DFT results

According to r2SCAN+rVV10, a surface Ni atom (bonded to 5 Si, and to As of the adsorbate; 0.1 Å below the adsorbate-free surface's top heavy atom) beside reacted AsH3 (split into AsH (on Ni and Si) and 2 × H (on Si)) on bare NiSi (010) substrate (Pnma axes, b < a, c) (surface coverage 0.89 nm⁻²) (remark: the thin slab distorts; the surface is metastable, as it has a lower form; other products may be lower) has a minimum bond distance r_min(Ni–Si) of 2.29 angstrom, a longest Ni-Si bond distance of 2.65 angstrom and a Ni–As(ads) bond length of 2.46 angstrom.